{"compound": "ZrCp2Me2 adsorbed on α-cristobalite SiO2(101) with 4.9 single silanols per nm²", "system": "coverage 0.61 per nm², intact", "method": "r²SCAN+rVV10", "surface deformation energy [eV]": 0.13, "ΔE_def of the adsorbate [eV]": 0.01, "ΔE_int of the deformed adsorbate and slab [eV]": -1.01, "change in nonlocal dispersion energy on adsorption [eV]": -0.47}
{"compound": "C2H6 adsorbed on bare monoclinic HfO2(-111)", "system": "coverage 0.76 per nm², intact", "method": "r²SCAN+rVV10", "surface deformation energy [eV]": 0.03, "ΔE_def of the adsorbate [eV]": 0.04, "ΔE_int of the deformed adsorbate and slab [eV]": -0.50, "change in nonlocal dispersion energy on adsorption [eV]": -0.23}